Calculated properties

crystal & system & method & remark & result \\
\hline
V_Si near the SiO$_{2}$/Si(111) interface & 3.8 Å into the Si from interface 2, at a site bonded to 4 Si & TASK & one site in one model; one charge is only metastable; a nearby site is lower; a lower state of another sort isn't counted; includes a wider rearrangement of the stack; the defect moves or rebonds away from this site; the same calculation in HSE06 missed its lab check & transition level above valence band of Si (+1/0) -0.21 eV \\
V_Si near the Si$_{3}$N$_{4}$/Si(111) interface & 3.7 Å into the Si from interface 1, at a site bonded to 4 Si & HSE06 & one site in one model; the defect moves or rebonds away from this site; this method missed its lab check & transition level above valence band of Si (0/-1) 0.92 eV; transition level below conduction band of Si (0/-1) 0.21 eV; transition level above valence band of amorphous Si3N4 (0/-1) 2.38 eV; transition level below conduction band of amorphous Si3N4 (0/-1) 2.06 eV \\
a Si vacancy near the interface of HfO2/SiO2 on Si(001) & 1.7 Å into the Si from interface 1, the upper (001) face of Si against SiO2, at a site bonded to 4 Si & HSE06 & one site in one model; a nearby site is lower; a lower state of another sort isn't counted; the defect moves or rebonds away from this site; includes a wider rearrangement of the stack; this method missed its lab check & transition level above valence band of Si (+1/0) 0.39 eV; transition level below conduction band of Si (+1/0) 0.74 eV; transition level above valence band of amorphous SiO2 (+1/0) 4.35 eV; transition level below conduction band of amorphous SiO2 (+1/0) 3.12 eV; transition level above valence band of amorphous HfO2 (+1/0) 3.59 eV; transition level below conduction band of amorphous HfO2 (+1/0) 1.96 eV \\